Simulation summary

At the DFT (PBE) level, Va_C^0 in rock-salt TiC (Fm-3m, #225) (32-site supercell) shows a near-Fermi-level density of states (DOS, window half-width ≈ 0.4 eV) of 0.224 states/eV per atom. According to DFT (PBEsol), Va_Ta^0 in half-Heusler TaCoSb (24-site supercell) (remark: doubtful) has a near-Fermi-level density of states (DOS, window half-width ≈ 0.4 eV) of 0.552 states/eV per atom. At the DFT (PBEsol) level, Cd substituting for Al in Cr2AlB2 (Cmmm) (under +1% of biaxial strain in the (100) plane (on the ordered crystal's own axes), 1 in 5) shows a near-Fermi-level density of states (DOS, window half-width ≈ 0.4 eV) of 0.600 states/eV per atom. At the DFT (PBEsol) level, Va_Bi^0 in NiAs-type PtBi (48-site supercell) (remark: doubtful) shows a near-Fermi-level density of states (DOS, window half-width ≈ 0.4 eV) of 0.547 states/eV per atom. At the DFT-LDA level, Ga substituting for Cd in SnCdSe2 (P4/mmm) (1 in 8) shows a near-Fermi-level density of states (DOS, window half-width ≈ 0.4 eV) of 0.197 states/eV per atom. At the PBE+D3(BJ) level, ordered Sn0.4Ge0.6 (Cm, #8) shows a near-Fermi-level density of states (DOS, window half-width ≈ 0.4 eV) of 0.075 states/eV per atom. According to r2SCAN meta-GGA, Ca_Lu in C15 LuAl2 (1-in-8 replacement) has a near-Fermi-level density of states (DOS, window half-width ≈ 0.4 eV) of 0.451 states/eV per atom. At the GFN1-xTB (tight binding) level, beta-tin Si (remark: doubtful: the k-mesh, or the interpolation on it, may be too coarse) shows a near-Fermi-level density of states (DOS, window half-width ≈ 0.4 eV) of 0.540 states/eV per atom. At the LDA (VWN) level, rock-salt CdO (remark: doubtful) shows a near-Fermi-level density of states (DOS, window half-width ≈ 0.4 eV) of 0.048 states/eV per atom. According to DFT (PBEsol), a neutral S interstitial in Pt3S2Se4 (C2/m) (27-atom cell) has a near-Fermi-level density of states (DOS, window half-width ≈ 0.4 eV) of 0.276 states/eV per atom. According to DFT-LDA, Mg substituting for Cu in CaCuP (P63/mmc) (1 in 8) (remark: doubtful) has a near-Fermi-level density of states (DOS, window half-width ≈ 0.4 eV) of 0.222 states/eV per atom. At the DFT (PBE) level, IrRhO4 (Cmmm, #65) shows a near-Fermi-level density of states (DOS, window half-width ≈ 0.4 eV) of 0.518 states/eV per atom, a GH of 99.82 GPa, an E_VRH of 264.2 GPa, a maximum zone-centre vibrational frequency of the computational cell of 718.4 1/cm, a direction-averaged ωp of 3.309 eV and a ⟨ρλ⟩ (orientational average) of 13.47 10⁻¹⁶ Ω m².